4H-SiC, (B_C + B_C) complex, charge-state-specific ground-state geometry by HSE06 (remark: not checked against measurements) -> minimum principal component of the elastic dipole tensor for q = 0 (positive = expansive) -6.9 eV, P_2 (q = 0), elastic dipole tensor eigenvalue with P_1 ≤ P_2 ≤ P_3 (positive for expansion) 21.3 eV, highest principal component of the elastic dipole tensor, P_max (charge state 0, positive for expansion of the host) 22.5 eV
fluorite-type CoSi2 (Fm-3m), Ga on Co's site next to a vacancy of Co, in the lowest form on its migration path by PBEsol (remark: not checked against measurements) -> P_min, lowest principal value of the elastic dipole tensor P_ij (P > 0 for expansion) 4.6 eV, middle principal value of the elastic dipole tensor P_ij (positive = expands the crystal) 7.1 eV, largest principal value of the elastic dipole tensor (positive for lattice expansion) 7.5 eV
wurtzite AlN (P63mc), (V_Al + Zn_Al) complex, in the most stable geometry along its diffusion pathway by PBEsol (remark: the pair may not be bound; a rival form or path lies close; not checked against measurements) -> P_min (q = -4, E_F at VBM), lowest principal value of the elastic dipole tensor P_ij (P > 0 for expansion) -13.0 eV, middle principal elastic dipole moment at charge -4, Fermi level at VBM (sign convention: positive expands the crystal) 31.0 eV, maximum eigenvalue of the elastic dipole tensor P_ij for q = -4 and E_F = E_VBM (positive = expansive) 31.1 eV
monoclinic HfO2 (P21/c), Mo_Hf, charge-state-specific ground-state geometry by r2SCAN (remark: the supercell may bias an open shell's anisotropy; not checked against measurements) -> minimum principal component of the elastic dipole tensor for q = 0 (positive = expansive) -4.9 eV, P_2 (q = 0), elastic dipole tensor eigenvalue with P_1 ≤ P_2 ≤ P_3 (positive for expansion) -3.9 eV, highest principal component of the elastic dipole tensor, P_max (charge state 0, positive for expansion of the host) -1.8 eV
hexagonal La2O3 (P-3m1), Hf_i, in the most stable geometry along its diffusion pathway by PBEsol (remark: not checked against measurements) -> P_min (q = +4, E_F at VBM), lowest principal value of the elastic dipole tensor P_ij (P > 0 for expansion) 15.8 eV, middle principal elastic dipole moment at charge +4, Fermi level at VBM (sign convention: positive expands the crystal) 17.6 eV, maximum eigenvalue of the elastic dipole tensor P_ij for q = +4 and E_F = E_VBM (positive = expansive) 34.5 eV
beta-Si3N4 (P63/m), (P_Si + O_N) complex, charge-state-specific ground-state geometry by r2SCAN (remark: not checked against measurements) -> minimum principal component of the elastic dipole tensor for q = 0 (positive = expansive) -8.0 eV, P_2 (q = 0), elastic dipole tensor eigenvalue with P_1 ≤ P_2 ≤ P_3 (positive for expansion) 0.6 eV, highest principal component of the elastic dipole tensor, P_max (charge state 0, positive for expansion of the host) 7.4 eV
Si-I, (V_Si + As_Si) complex, charge-state-specific ground-state geometry by DD-r²SCAN -> minimum principal component of the elastic dipole tensor for q = 0 (positive = expansive) -21.7 eV, P_2 (q = 0), elastic dipole tensor eigenvalue with P_1 ≤ P_2 ≤ P_3 (positive for expansion) -4.7 eV, highest principal component of the elastic dipole tensor, P_max (charge state 0, positive for expansion of the host) 0.9 eV
Mo (Im-3m), Ru on Mo's site next to a vacancy of Mo, in the lowest form on its migration path by r2SCAN (remark: a rival form or path lies close; the same calculation in PBEsol missed its lab check) -> P_min, lowest principal value of the elastic dipole tensor P_ij (P > 0 for expansion) -13.4 eV, middle principal value of the elastic dipole tensor P_ij (positive = expands the crystal) -12.8 eV, largest principal value of the elastic dipole tensor (positive for lattice expansion) -12.8 eV